Calculated properties

Formula, Symmetry, Functional, Density [g/cm³], Lattice parameter a [Å], b-axis length [Å], c-axis length [Å], Conventional unit cell angle β [°]
SiGeO4, Cc, HSE06, 2.859, 5.054, 8.943, 8.466, 90.10